Computed values

We ran r²SCAN on PaTcH5 (space group Immm) and found that its σ_abs/V for a small spherical nanoparticle in water at λ = 400–700 nm is 12 μm²/μm³ and its σ_abs/V for a small spherical nanoparticle in water at λ = 700–1350 nm is 4.2 μm²/μm³.